Simulation summary

We ran HSE06 + spin-orbit coupling on holes in InAlTeO6 (P-31c) (remark: The holes are so heavy that they may hop rather than move in bands, which the calculation assumes) and found that its max. power factor/τ (T = 900 K) is 36 ×10¹⁰ W/(m K² s). When conduction electrons in trigonal Mg4CdTe5 (magnesium cadmium telluride) (P3m1) is calculated with HSE06 + spin-orbit coupling, the max. power factor/τ (T = 300 K) is 1.5 ×10¹⁰ W/(m K² s), the max. power factor/τ (T = 600 K) is 2.9 ×10¹⁰ W/(m K² s) and the max. power factor/τ (T = 900 K) is 6.6 ×10¹⁰ W/(m K² s).